Crystal, Space group, Method, Remark, Result
ZnCo2Si, Fm-3m, vdW-DF3-opt2, -, mean Fermi velocity 2.668 10⁵ m/s
InSn2, I4/mmm, r²SCAN+rVV10+SOC, doubtful, mean Fermi velocity 11.39 10⁵ m/s
BiSnCuAu, P3m1, DFT-PBEsol, doubtful, mean Fermi velocity 8.047 10⁵ m/s
ZnRuZr2, P4/mmm, DFT (LDA), doubtful, mean Fermi velocity 3.298 10⁵ m/s
InCrO2, R-3m, DFT-PBEsol, -, mean Fermi velocity 2.466 10⁵ m/s; spin polarisation near the Fermi level 64.41 %; shear modulus (Hill average) 58.08 GPa; Young's modulus (Hill average) 152.4 GPa; elastic constant C11 249.0 GPa; elastic constant C12 103.5 GPa
Cu3Pt, Pm-3m, AM05, -, mean Fermi velocity 5.881 10⁵ m/s
GaAgSr2, P4/mmm, DFT-PBEsol, doubtful, mean Fermi velocity 4.181 10⁵ m/s
Bi3Ba, Pm-3m, r²SCAN+rVV10, doubtful, mean Fermi velocity 7.162 10⁵ m/s
L12 AgPt3, -, DFT-PBEsol, doubtful, mean Fermi velocity 4.042 10⁵ m/s
Fe2CrV, F-43m, SOGGA, doubtful, mean Fermi velocity 2.029 10⁵ m/s
SnPtMg2, P4/mmm, DFT-PBEsol, -, mean Fermi velocity 7.334 10⁵ m/s; shear modulus (Hill average) 18.79 GPa; Young's modulus (Hill average) 51.83 GPa; elastic constant C11 100.8 GPa; elastic constant C12 51.17 GPa; elastic constant C13 63.94 GPa
L12 Cu3Ag, -, TM, doubtful, mean Fermi velocity 8.456 10⁵ m/s